1. orthorhombic HfZrNi2Ge2 [Pmn21, no. 31]: HSE06 (remark: doubtful: it includes the strain energy of another functional's geometry) heat of formation -0.85 eV/atom
2. tetragonal TiCoNiCu [P4mm, no. 99], (110) surface, 4.2 Å thick: PBEsol (remark: doubtful) total magnetic moment per atom 0.04 μ_B/atom
3. orthorhombic HfCoGe [Pnma, no. 62], (100) surface, 9.6 Å thick: HSE06 calculated electronic band gap 0.00 eV
4. trigonal AuInSb [P3m1, no. 156], neutral In vacancy defect, cell size N_atoms = 27: r2SCAN N(E) within ~0.4 eV of E_F 0.484 states/eV per atom
5. cubic Rb2PdF6 [Fm-3m, no. 225], (111) surface, 19.8 Å thick: PBEsol VBM depth below vacuum 6.93 eV
6. cubic V6RhGa [Pm-3, no. 200], neutral Rh vacancy defect, cell size N_atoms = 32: r2SCAN N(E) within ~0.4 eV of E_F 1.105 states/eV per atom
7. orthorhombic Al4CO4 (aluminum tetraoxycarbide) [Cmc21, no. 36], S on the O site (site 2 of 3), 6.25% S-doped: r2SCAN calculated widest band gap in the vicinity of the Fermi level 2.562 eV, calculated E_LUMO − E_HOMO 2.562 eV
8. orthorhombic SrCaY4O8 [Amm2, no. 38]: TASK (remark: doubtful) harmonic mean of the directional hole effective masses 1.585 m_0
9. trigonal MgCd2Se3 [P-3m1, no. 164], (10-10) surface, 3.4 Å thick: HSEsol VBM depth below vacuum 5.80 eV
10. orthorhombic NaNiO2 (sodium nickel oxide) [Pmmn, no. 59], (100) surface, 5.6 Å thick: r2SCAN VBM depth below vacuum 4.22 eV
11. Ti6O [Cmmm]: r2SCAN calculated electronic band gap 0.00 eV
12. tetragonal Ti4Rh5Al [P4/mmm, no. 123], (110) surface, 8.2 Å thick: AM05 workfunction 3.87 eV